With evGW0@PBEsol, we obtain for Sc2Sr3O5Te (P4/mmm) a calculated bandgap of 3.63 eV. With r2SCAN0+SOC, we obtain for Ga2Si2O7 (Fd-3m) (on the lattice of In2Si2O7) a calculated bandgap of 3.76 eV. With r²SCAN, we obtain for Ni2YLa (Pm) a calculated bandgap of 0.00 eV. With HSE, we obtain for Al7NP6 (I-4m2) (at the lattice parameters of Ga7NP6) a calculated bandgap of 2.17 eV. With HSE, we obtain for Zn5Se2Te3 (I-4m2) a calculated bandgap of 2.01 eV. Calculations on PbZrO3 (R-3c) with TM yield a calculated bandgap of 2.73 eV. Calculations on AlScN2 (R3m) (under uniaxial strain of +3% in the [0001] direction) with WC yield a calculated bandgap of 2.93 eV. Calculations on InAlN2 (R-3m) (at 5 GPa) with DD-PBE0 yield a calculated bandgap of 3.16 eV. As measured, Al0.5In0.5N (alloy, wurtzite, P63mc) has an optical gap of 2.56 eV (film, sputtered on sapphire, degenerate n-type 10^20-10^21 cm-3, Burstein-Moss shifted). Calculations on MnNaSe2 (I-4m2) with HSE yield a calculated bandgap of 0.00 eV. With PBEsol+SOC, we obtain for Ni2Lu3O6 (I4/mmm) a calculated bandgap of 0.00 eV. With r2SCAN+rVV10, we obtain for AgMnSc2C (P4/mmm) (under uniaxial strain of +1% in the [001] direction) a calculated bandgap of 0.00 eV. With DD-r2SCANH+SOC, we obtain for LiYCl4 (C2/m) a calculated bandgap of 7.10 eV.